Task: estimate the DFT-PBEsol result for tetragonal Sc2Ru4ZnGa (space group P4/mmm).
Answer: minimum optical phonon frequency ω_min at the Γ point (imaginary modes negative) 47.11 cm-1, 300 K lattice-scattering resistivity in the basal plane 40.80 μΩ-cm, e-ph resistivity at 300 K (I ∥ c) 42.99 μΩ-cm, λe-ph 0.936 and mean free path of electrons at 300 K 2.017 nm

Task: estimate the PET-MAD-S 1.6 (machine-learned potential) result for tetragonal TiAg (space group P4/mmm).
Answer: minimum optical phonon frequency ω_min at the Γ point (imaginary modes negative) 171.6 cm-1

Q: What does DFT (LDA) give for tetragonal LiAgGa2S4 (space group I-42m) (+2.4% biaxial strain in the (001) plane)?
A: The minimum optical phonon frequency ω_min at the Γ point (imaginary modes negative) is 63.54 cm-1.

Task: estimate the DFT-PBEsol result for orthorhombic NiGe (space group Pnma).
Answer: minimum optical phonon frequency ω_min at the Γ point (imaginary modes negative) 105.3 cm-1